Computed values

compound & space group & theory & theoretical smallest direct band-gap energy E$_{g}$,dir [eV] & theoretical band gap in the presence of spin-orbit coupling [eV] \\
\hline
Rb2Zr(AsO4)2 & P-3 & HSE06 & 6.16 & 6.13 \\